[LDA] Ru3Ir [Pmm2]: average volume per atom = 13.3 Å^3/atom
[r2SCAN] Rb4I3BrF4 [Amm2], +1.5% uniaxial strain along [001] (remark: without LO-TO splitting): highest phonon wavenumber at q = 0 (without LO–TO splitting) = 254 cm^-1
[rMS-RPBEl] Ca2IrRhN2 [Pmmm]: formation energy = -0.43 eV atom⁻¹
[MACE-MPA-0 (machine-learned potential)] Ti3Pt4 [I4/mmm]: average volume per atom = 16.0 Å^3/atom
[PBEsol+DMFT] Cu2Co2PtNi [P4/mmm]: maximum dynamically screened moment of a d shell in the paramagnetic state = 1.483 μ_B, largest instantaneous d-shell magnetic moment = 1.825 μ_B, quasiparticle mass renormalization = 4.690
[HSE06] TiNb2Al9 [Fmmm]: B0 = 129 GPa
[PET-OMAD-S (machine-learned potential)] Cd4Al [Immm]: average volume per atom = 20.4 Å^3/atom
[HSE06] V2W [C2/m]: average volume per atom = 14.0 Å^3/atom
[r²SCAN+D3(BJ)] YGa3N4 [Pmm2]: computed bandgap = 1.81 eV
[HSE06] CdHgSeTe [Pmm2]: computed bandgap = 0.52 eV
[r²SCAN+SOC] In2B3As2Sb3 [Imm2]: computed bandgap = 0.00 eV
[optPBE-vdW] MgO [Fm-3m], -1% uniaxial strain along [001]: strain energy = 0.810 meV atom⁻¹, uniaxial stress σ (positive in tension) = -2.564 GPa
[PET-MAD-S 1.6 (machine-learned potential)] Rh2PdSb [I4/mmm]: B0 = 179 GPa
[PBEsol] hexagonal FeGe [P6/mmm], -2.4% uniaxial strain along [1-100]: lowest Γ-point phonon frequency excluding acoustic modes (imaginary reported as negative) = 127.3 cm^-1
[TPSS] beta-SrCN2 [R-3m], at 4 GPa: reciprocal of the direction-averaged inverse hole effective mass = 0.853 m_0
[PET-OMat-S (machine-learned potential)] Ta6CN5 [R32]: lowest Γ-point phonon frequency excluding acoustic modes (imaginary reported as negative) = 136.3 cm^-1
[HSE06] CuAgZn2 [Fm-3m], on the lattice of PdAgZn2: DOS within ~0.2 eV of EF = 0.218 states/eV per atom, average electron speed at the Fermi level = 15.91 10⁵ m/s
[PET-OMat-S (machine-learned potential)] InBiO2 [P6_3/mmc], -3.6% biaxial strain in the (11-20) plane, other dimensions held: strain energy = 41.72 meV atom⁻¹, average in-plane stress (tensile positive) = -11.84 GPa
[r²SCAN+rVV10] MgGaTlSe2Te2 [C2]: reciprocal of the direction-averaged inverse hole effective mass = 0.176 m_0
[PBEsol] Ga2S3 [I4_1md]: lowest Γ-point phonon frequency excluding acoustic modes (imaginary reported as negative) = 68.39 cm^-1
[PBEsol] K2SeI4 [I4/mmm] (remark: without LO-TO splitting): highest phonon wavenumber at q = 0 (without LO–TO splitting) = 156 cm^-1
[PBEsol] Al7NAs6 [R3]: polycrystalline shear wave velocity = 3.393 km s⁻¹, Debye temperature from elastic constants = 411.7 K
[PBEsol] ordered In0.4Al0.6As [I-4m2], at 1 GPa: lowest Γ-point phonon frequency excluding acoustic modes (imaginary reported as negative) = 46.04 cm^-1
[HSE06] InAl3Sb2P2 [P3m1]: average volume per atom = 26.0 Å^3/atom